Calculated properties

Sb2Po2S [R-3m] / r2SCAN+rVV10 / mean Bader charge (Sb) 0.68 e / mean Bader charge (Po) -0.24 e / mean Bader charge (S) -0.89 e
C14H14Zr [Cc] / r2SCAN+rVV10 / mean Bader charge (Zr) 1.98 e / mean Bader charge (C) -0.21 e / mean Bader charge (H) 0.07 e
IrBe2 [Cmcm] / r2SCAN / mean Bader charge (Ir) -3.19 e / mean Bader charge (Be) 1.59 e
NbMoRhPt [Pmmm] / r2SCAN / mean Bader charge (Nb) 1.27 e / mean Bader charge (Mo) 0.57 e / mean Bader charge (Rh) -0.65 e / mean Bader charge (Pt) -1.19 e
La4Ag5Sb7 [I-42m] / r2SCAN+rVV10 / mean Bader charge (La) 1.51 e / mean Bader charge (Ag) -0.17 e / mean Bader charge (Sb) -0.74 e
barium hexafluorotitanate [R-3m] / r2SCAN / mean Bader charge (Ba) 1.79 e / mean Bader charge (Ti) 2.54 e / mean Bader charge (F) -0.72 e
Y6CN2S3 [C2/m] / r2SCAN / mean Bader charge (Y) 1.84 e / mean Bader charge (C) -2.36 e / mean Bader charge (N) -2.03 e / mean Bader charge (S) -1.53 e
C6H5ClN2O [P21/c] / r2SCAN+rVV10 / mean Bader charge (C) 0.47 e / mean Bader charge (H) 0.26 e / mean Bader charge (O) -1.24 e / mean Bader charge (N) -1.33 e / mean Bader charge (Cl) -0.22 e
YNi4Ge [Cmmm] / r2SCAN / mean Bader charge (Y) 1.72 e / mean Bader charge (Ni) -0.37 e / mean Bader charge (Ge) -0.24 e
Rb3Y2BiSe6 [C2/m] / r2SCAN+rVV10 / mean Bader charge (Rb) 0.79 e / mean Bader charge (Y) 1.98 e / mean Bader charge (Bi) 1.21 e / mean Bader charge (Se) -1.25 e
Ra2PaAmO6 [Fm-3m] / r2SCAN / mean Bader charge (Ra) 1.62 e / mean Bader charge (Pa) 2.87 e / mean Bader charge (Am) 2.05 e / mean Bader charge (O) -1.36 e
CuTaF6 [C2/m] / r2SCAN+rVV10 / mean Bader charge (Cu) 0.90 e / mean Bader charge (Ta) 3.26 e / mean Bader charge (F) -0.69 e
C4H4N6S4Zn [P212121] / r2SCAN+rVV10 / mean Bader charge (Zn) 1.10 e / mean Bader charge (C) 0.70 e / mean Bader charge (N) -0.97 e / mean Bader charge (H) 0.47 e / mean Bader charge (S) 0.00 e
monazite-type bismuth(III) phosphate / r2SCAN / mean Bader charge (Bi) 2.18 e / mean Bader charge (P) 3.86 e / mean Bader charge (O) -1.51 e
HfCuAl5 [P4/mmm] / r2SCAN / mean Bader charge (Hf) 0.76 e / mean Bader charge (Cu) -2.65 e / mean Bader charge (Al) 0.38 e
TaFe4Ga [F-43m] / r2SCAN / mean Bader charge (Ta) 0.98 e / mean Bader charge (Fe) -0.26 e / mean Bader charge (Ga) 0.05 e
ZrZn2In [P4/mmm] / r2SCAN / mean Bader charge (Zr) 1.28 e / mean Bader charge (Zn) -0.44 e / mean Bader charge (In) -0.41 e
UPt2Si2 [C2/m] / r2SCAN / mean Bader charge (U) 1.66 e / mean Bader charge (Pt) -1.24 e / mean Bader charge (Si) 0.41 e
Ge2IrTe2Se2 [C2/m] / r2SCAN+rVV10 / mean Bader charge (Ge) 0.64 e / mean Bader charge (Ir) -0.53 e / mean Bader charge (Te) 0.14 e / mean Bader charge (Se) -0.52 e
neptunium antimonide [P4/mmm] / r2SCAN+rVV10 / mean Bader charge (Np) 1.16 e / mean Bader charge (Sb) -1.16 e
LaB4 [P4/mbm] / r2SCAN / mean Bader charge (La) 1.59 e / mean Bader charge (B) -0.40 e
Cu5Au6Ge [Cmmm] / r2SCAN / mean Bader charge (Cu) 0.37 e / mean Bader charge (Au) -0.39 e / mean Bader charge (Ge) 0.46 e
La2CoAgGa [P21/m] / r2SCAN / mean Bader charge (La) 1.27 e / mean Bader charge (Co) -0.85 e / mean Bader charge (Ag) -1.11 e / mean Bader charge (Ga) -0.59 e
HfGaAl [Imma] / r2SCAN / mean Bader charge (Hf) 0.92 e / mean Bader charge (Ga) -1.37 e / mean Bader charge (Al) 0.45 e